First-principles data

Au₂BrI, substitutional zinc on the gold site (ZnAu) in a sheet, 12.5% Zn substitution; WC (remark: doubtful); workfunction 3.91 eV
Ti₃Mo₃Ge₂Si [P31m], neutral antisite titanium on the germanium sublattice (TiGe), 27 atoms per supercell, pure elements as reference; DFT-PBEsol; defect formation enthalpy ΔH_f 1.96 eV